Compound & Symmetry & System & Functional & Remark & Result & observed \\
\hline
NbTaS₃Se & #6 & - & PBE+D3(BJ) & - & ρ 6.369 g/cm3; mean nearest-neighbour distance 2.481 angstrom; unit cell dimension a 5.770 angstrom; b 3.328 angstrom; c 12.19 angstrom; lattice parameter β (conventional cell) 90.45 ° & - \\
Ta₄N₅ & #87 & (001) facet, 4.3 Å film & r2SCAN meta-GGA & doubtful & D(E) averaged from about 0.2 eV below to about 0.2 eV above E_F 0.139 states/eV per atom & - \\
cubic rubidium telluride & - & selenium-for-tellurium substitution, 1 in 8 & GGA-PBE & doubtful: it includes the strain energy of another functional's geometry & substitution energy E_sub -0.10 eV & - \\
Ga₃As₂Sb & #156 & carbon-for-arsenic substitution (site 2 of 2), 25% C & r2SCAN meta-GGA & - & calculated energy gap between occupied and unoccupied states 0.000 eV & - \\
ScAg2 & I4/mmm & - & optB88-vdW & - & enthalpy of formation -0.35 eV per atom & - \\
Hf₂TaGe₄Si₂ & #21 & - & rev-vdW-DF2 & - & enthalpy of formation -0.38 eV per atom & - \\
titanium dioxide(B) & #12 & (001) facet, 12.5 Å film & GGA-PBE & doubtful: it includes the strain energy of another functional's geometry & surface energy σ 0.39 J/m^2 & TiO2 (rutile, P42/mnm): mean surface energy = 2.2 J/m² (calorimetry) \\
Mg₃ZnSi₄O₁₂ & #5 & - & GGA-PBEsol & - & electron band mass 0.49 m₀ & - \\
lead metastannate & #63 & neutral missing oxygen atom (site 2 of 2), 30-atom cell, from the pure elements & MACE-MPA-0+D3(BJ) (machine-learned potential) & - & E_f 3.83 eV & - \\
NbV₂MoO₆ & #146 & titanium-for-niobium substitution, 1 in 4 & GGA-PBE & doubtful & calculated energy gap between occupied and unoccupied states 0.000 eV & - \\
W₂MoSi₆ & #69 & (001) facet, 6.8 Å film & GGA-PBEsol & - & D(E) averaged from about 0.2 eV below to about 0.2 eV above E_F 0.690 states/eV per atom & - \\
In2SeS & P-3m1 & - & SevenNet-0+D3(BJ) (machine-learned potential) & - & arithmetic mean of the Voigt and Reuss shear moduli 14.03 GPa; Hill-averaged Young's modulus 37.21 GPa; second-order elastic constant C11 73.53 GPa; second-order elastic constant C12 35.47 GPa; second-order elastic constant C13 16.85 GPa; second-order elastic constant C33 49.11 GPa & - \\
chalcopyrite cadmium germanium phosphide & #122 & (110) facet, 6.1 Å film & GGA-PBEsol & - & electron affinity (EA) 4.89 eV & CdGeP2 (chalcopyrite, I-42d): electron affinity = 3.98 eV \\
AlIn2Ga2P5 & I-4m2 & - & PET-OMAD-S (machine-learned potential) & - & arithmetic mean of the Voigt and Reuss shear moduli 36.77 GPa; Hill-averaged Young's modulus 94.50 GPa; second-order elastic constant C11 130.8 GPa; second-order elastic constant C12 32.11 GPa; second-order elastic constant C13 56.67 GPa; second-order elastic constant C33 107.1 GPa & - \\
Cd₄S₂SeTe & #8 & (010) facet, 8.6 Å film & r2SCAN meta-GGA & - & calculated band gap E_g 1.96 eV & - \\
PtPdSi & P31m & neutral Pd vacancy, 27-atom cell, from the pure elements & PET-OMat-S (machine-learned potential) & - & E_f 1.28 eV & - \\
CoPtAl₂ & #26 & (010) facet, 5.2 Å film & DFT-LDA & doubtful: it includes the strain energy of another functional's geometry & surface energy σ 1.91 J/m^2 & - \\
W3Mo2 & C2/m & - & EAM (force field) & - & V/N 15.9 A^3/atom & - \\
SnGeSSe₃ & #8 & two-dimensional (2D) nanosheet, 2 layers & PBE+D3(BJ) & doubtful & valence band maximum below the vacuum level 5.96 eV & - \\
NaMoO₂ & #166 & (11-20) facet, 8.5 Å film & RPBE & - & D(E) averaged from about 0.2 eV below to about 0.2 eV above E_F 0.351 states/eV per atom & - \\
magnesium telluride & - & (10-10) thin film, about 7 Å thick & r2SCAN meta-GGA & - & electron affinity (EA) 3.91 eV & - \\
TiPtSTe3 & Pm & - & PET-MAD-S 1.6 (machine-learned potential) & doubtful: it includes the strain energy of another functional's geometry & enthalpy of formation -0.71 eV per atom & - \\
InGaAlN3 & P3m1 & Ge substituting for Ga (site 2 of 2), 16.7% Ge & PW91 & - & calculated maximum gap around the Fermi energy 0.663 eV; calculated energy gap between occupied and unoccupied states 0.000 eV & - \\
BaCuP & #194 & (11-20) facet, 6.3 Å film & PW91 & doubtful: it includes the strain energy of another functional's geometry & surface energy σ 0.82 J/m^2 & - \\
ZrSnS₂Se₂ & #10 & two-dimensional (2D) nanosheet, 2 layers & PBE+rVV10L & - & calculated band gap E_g 0.00 eV & - \\
Ge & P-3m1 & neutral Ge vacancy, 36-atom cell & GGA-PBEsol & - & calculated energy gap between occupied and unoccupied states 0.000 eV & - \\
FeCo₂ & #164 & (0001) facet, 6.2 Å film & PW91 & - & D(E) averaged from about 0.2 eV below to about 0.2 eV above E_F 1.132 states/eV per atom; spin polarisation in the vicinity of the Fermi level -71.02 %; maximum local spin moment 2.568 Bohr magnetons & - \\
nickel diarsenide & #15 & (001) facet, 10.5 Å film & GGA-PBEsol & - & surface energy σ 1.19 J/m^2 & - \\
InGaAlAs3 & - & (010) film, about 10 Å thick ({100} on the underlying tetragonal axes), with Sb for the outermost As & GGA-PBE & - & valence band maximum below the vacuum level 4.35 eV & - \\
TiTaSi₄ & #22 & neutral titanium on the tantalum site, 36-atom cell, from the pure elements & r2SCAN meta-GGA & - & E_f -0.29 eV & - \\
Th3Co3Sn2Pb & Amm2 & - & r2SCAN meta-GGA & - & D(E) averaged from about 0.4 eV below to about 0.4 eV above E_F 0.448 states/eV per atom; enthalpy of mixing ΔH_mix from the P-62m end members ThCoSn and ThCoPb -3.792 meV per atom & - \\
MgCdO₂ & #123 & - & HSE06@PBE & - & calculated band gap E_g 1.83 eV & - \\